Computed values

transition-state theory on optB88-vdW//r2SCAN+rVV10 predicts that the reaction O-H* + ZrCp(NMe2)3 → O-Zr(NMe2)3* + CpH (ZrCp(NMe2)3 = (cyclopentadienyl)tris(dimethylamido)zirconium) on amorphous SiO2 with 4.1×10¹⁴ OH/cm² (1.45 nm² surface unit cell, gas-phase pressure of 10 Pa) (remark: r2SCAN+rVV10 missed its lab check on sticking probabilities; a lower path may exist; one patch of a glass that a learned potential made; the saddle may be that of another motion; the slab has a lower form; with estimated vibrations) has a log10 of the rate constant from the adsorbed state in s⁻¹ at 250 °C of -2.0.

r2SCAN on HSE06 geometries predicts that Si on Ga's site next to a vacancy of Ga in InGaZnO4 (P2/m) (Ga and Zn ordered in rows, charge -1, spin 1/2, about C1 symmetry, nucleus: O with 2 Ga at 1.89 to 2.20 Å and 2 Zn at 1.98 to 1.99 Å, 2.55 Å from the atom with the most spin) (remark: this charge is never the stable one; the sign means little, as η is near 1) has an e²qQ/h for ¹⁷O of 3.23 MHz.